Calculated properties

[rev-vdW-DF2//r2SCAN+rVV10] (111) surface of germanium with one Br atop every top-layer Ge atom, etch step (*Ge)3GeBr + H2O(g) → (*Ge)3Ge(OH) + HBr(g) (H2O replacing Br), cell area 1.25 nm² (remark: r2SCAN+rVV10 missed its lab check on barriers): activation barrier (from the adsorbed state) = 1.24 eV, transition-state energy (relative to the separated reactants) = 1.12 eV, reverse barrier (from the adsorbed products) = 0.75 eV, overall barrier (largest rise from any state to a later one, desorption included) = 1.24 eV